[PBE] HfZrO4 in Pc, at 1.5 GPa: longest distance from Hf to its first shell of neighbours = 2.262 Å, change in volume = -0.792 %
[PBE] Mn3CdTe4 in P-3m1 (remark: doubtful): density of states within about 0.2 eV of the Fermi level = 0.188 states/eV per atom, spin polarisation near the Fermi level = 12.05 %
[LDA] Bi2MnTe4, freestanding sheet: largest spin moment on one atom = 4.005 μB
[PBEsol] Ti2TaNi2PdGe3 in Amm2, -0.75% biaxial strain in the (001) plane: lattice constant a = 3.681 Å, lattice constant b = 10.65 Å, lattice constant c = 6.470 Å, density = 9.406 g/cm³, mean distance to the nearest neighbour = 2.445 Å, shortest distance from Ta to its first shell of neighbours = 2.587 Å
[GFN1-xTB (tight binding)] SiGe3 in P3m1, +2% biaxial strain in the (0001) plane: energy relative to the unstrained cell = 8.760 meV/atom, mean in-plane stress, positive in tension = 2.816 GPa
[GW (G0W0 from PBE)] ordered LaCl1.5Br1.5 in Pm (remark: doubtful): calculated band gap = 7.76 eV
[PBE] rhombohedral GeTe, +2.25% (0001) biaxial strain, out-of-plane dimension fixed (remark: without LO-TO splitting): highest zone-center phonon = 132 cm-1 [experimental value: unstrained GeTe (rhombohedral, R3m): highest zone-centre phonon = 140 cm⁻¹ (A1 mode, Raman)]
[PBE] InGaSe2, sheet, +4.8% biaxial strain in its plane: energy relative to the unstrained cell = 31.06 meV/atom, mean in-plane stress, positive in tension = 2.768 N/m
[LDA (VWN)] spinel Cr2HgS4 (remark: doubtful): density of states within about 0.4 eV of the Fermi level = 0.124 states/eV per atom, spin polarisation near the Fermi level = 45.82 %
[PBEsol] Sr2ZnTeO6 in C2/m, +1.5% biaxial strain in the (001) plane: longest distance from Sr to its first shell of neighbours = 2.636 Å, strain normal to the (001) plane = -1.109 %
[PET-OMat-S (machine-learned potential)] Ni3Co3Cu2 in R-3m, P = 5 GPa: volume = 10.9 Å³/atom
[LDA] MnPtNi6 in P4/mmm: magnetic moment = 0.64 μB/atom
[PET-MAD-S 1.6 (machine-learned potential)] BaNa4S2Br2 in P4/mmm: lowest optical phonon at the zone centre (negative if imaginary) = 22.24 cm⁻¹
[RPBE] GaIn2Lu in P4/mmm, uniaxial strain ε = +0.8% along [100]: calculated band gap = 0.00 eV
[PBEsol] Hf3TaSi3Ge in Pm: mean distance from the Hf site to its 12 nearest neighbours = 2.978 Å
[PET-OMat-S (machine-learned potential)] Pb4S2SeTe in P3m1: formation energy = -0.41 eV/atom